Calculated properties

RPBE predicts that diffusion of the pair of substitutional S and a vacancy on Ni sites along the (101) twin boundary in MnP-type NiSi (remark: not checked against measurements) has an E$_{seg}$ relative to the same defect in bulk NiSi (negative = bound) of -1.48 eV.